Crystal & Symmetry & System & Method & Result \\
\hline
ordered In₀.₂₅Ga₀.₇₅P₀.₇₅Sb₀.₂₅ & R3m, no. 160 & +1% (0001) biaxial strain, out-of-plane dimension fixed & r²SCAN & elastic strain energy 2.461 meV atom⁻¹; average in-plane stress (σxx + σyy)/2 (tensile > 0) 1.630 GPa \\
BaYCuSe₃ & Cmcm, no. 63 & -3% (001) biaxial strain, out-of-plane dimension fixed & GGA-PBEsol & elastic strain energy 19.39 meV atom⁻¹; average in-plane stress (σxx + σyy)/2 (tensile > 0) -4.500 GPa \\
ordered In₀.₂₅Ga₀.₂₅Al₀.₅N & P4̄2m, no. 111 & ε_biax = +0.8% in the (110) plane & PET-OMat-S (machine-learned potential) & elastic strain energy 1.719 meV atom⁻¹; average in-plane stress (σxx + σyy)/2 (tensile > 0) 2.810 GPa \\
ScInN2 & P4/nmm & +1.5% biaxial strain in the (001) plane & SevenNet-0 (machine-learned potential) & elastic strain energy 4.627 meV atom⁻¹; average in-plane stress (σxx + σyy)/2 (tensile > 0) 3.913 GPa \\
ordered Ga₀.₇₅Al₀.₂₅P₀.₂₅As₀.₇₅ & Pmm2, no. 25 & ε_biax = +0.5% in the (001) plane & r2SCAN+D4 & elastic strain energy 0.444 meV atom⁻¹; average in-plane stress (σxx + σyy)/2 (tensile > 0) 0.645 GPa \\
LaBiAl₂O₆ & Imm2, no. 44 & -3% uniaxial strain parallel to [100] & SevenNet-0 (machine-learned potential) & elastic strain energy 7.986 meV atom⁻¹; uniaxial stress σ (positive in tension) -7.726 GPa \\
TaNi₅ & F4̄3m, no. 216 & +1.2% uniaxial strain parallel to [111] & PET-MAD-S 1.6 (machine-learned potential) & elastic strain energy 1.619 meV atom⁻¹; uniaxial stress σ (positive in tension) 3.720 GPa \\
LaTe₂ & C2/m, no. 12 & +0.75% uniaxial strain parallel to [100] & GGA-PBEsol & elastic strain energy 0.065 meV atom⁻¹; uniaxial stress σ (positive in tension) 0.080 GPa \\
B2 PdAl & Pm3̄m, no. 221 & ε_biax = +2.4% in the (001) plane & EAM (force field) & elastic strain energy -12.14 meV atom⁻¹; average in-plane stress (σxx + σyy)/2 (tensile > 0) -3.705 GPa \\
yavapaiite-type BaHfP₂O₈ & - & +1.5% uniaxial strain parallel to [001] & r²SCAN & elastic strain energy 0.970 meV atom⁻¹; uniaxial stress σ (positive in tension) 1.396 GPa \\
In5AlP4Sb2 & P3m1 & -0.75% uniaxial strain along [1-100] & GGA-PBEsol & elastic strain energy 0.356 meV atom⁻¹; uniaxial stress σ (positive in tension) -0.536 GPa \\
InMnGaF6 & P312 & -1.5% biaxial strain in the (0001) plane & PET-OMat-S (machine-learned potential) & elastic strain energy 2.079 meV atom⁻¹; average in-plane stress (σxx + σyy)/2 (tensile > 0) -1.275 GPa \\